dielectric-dependent PBE0 gives amorphous Si1O0.8N0.8 on InAs (remark: a learned potential made the glass; this method failed its lab check) a computed insulator gap of 6.428 eV. HSE06 + spin-orbit coupling gives AlAs₁₋ₓPₓ (x = 0.75)/Ge, coherently strained to (110)-oriented Ge a hole barrier from the first layer into the second of -1.476 eV, a computed first layer's gap of 1.984 eV and a computed second layer's gap of 0.716 eV. r²SCAN predicts that largely disordered Ir₃Sr on a-Al₂O₃ (remark: a learned potential made the glass; this method failed its lab check) has an effective work function of 3.976 eV. r2SCAN+rVV10 predicts that V(110) bonded to orthorhombic perovskite-type SrHfO₃(001) (remark: this method failed a lab check: a work of adhesion's change between two substrates) has a work of separation of 2.46 J/m², a work of adhesion (at most twice the metal's surface energy) of 2.46 J/m² and a contact angle of 99 degrees. r²SCAN predicts that oxygen at an interfacial interstitial position in the TiN(111)/Si(111) contact (1.95×10¹⁴ atoms/cm²) (remark: another sort of site lies lower; a lone dopant may differ; an idealized interface; this method failed its lab check) has a shift of the electron barrier (doped less clean) of 0.20 eV. r2SCAN+rVV10 with HSE06 band edges predicts that monoclinic CuAl(001) on a tetragonal AlInP₂(100) [zincblende (110)] substrate (remark: this method failed a lab check: a barrier's change between two metals on one substrate) has an electron barrier of 0.93 eV and a hole barrier of 1.25 eV. r2SCAN+rVV10 with dielectric-dependent hybrid r2SCAN band edges gives F-43m CuI(110) on P-4m2 InGaAs2(112) [zincblende (110)], fit 2 (remark: not checked against measurements) a valence offset (film less substrate) of -0.50 eV and a conduction offset (film less substrate) of 1.84 eV. r2SCAN+rVV10 predicts that Fm-3m TiN(100) on Pnma NiSi(111) has a work of separation of 2.31 J/m², a shortest distance across of 1.93 Å and a contact potential of -1.71 eV. r2SCAN with HSE06 band edges predicts that the Si(001)–YSi interface, with segregated In (remark: this method failed its lab check) has an electron barrier of 0.39 eV and a hole barrier of 0.73 eV. r2SCAN+rVV10 with HSE06 band edges predicts that a hexagonal BN(0001)/rhombohedral GeSb₂Te₄(0001) heterostructure has a valence offset (film less substrate) of -2.00 eV. r2SCAN+rVV10 gives rock-salt NbN(100)/orthorhombic InI(010) (remark: this method failed a lab check: work of separation) a work of separation of 0.62 J/m². r2SCAN with hybrid band edges gives the a-Ga₀.₉Sc₀.₁O₀.₉₁N₀.₃₉/4H-SiC heterojunction (remark: a learned potential made the glass) a hole barrier of 1.534 eV.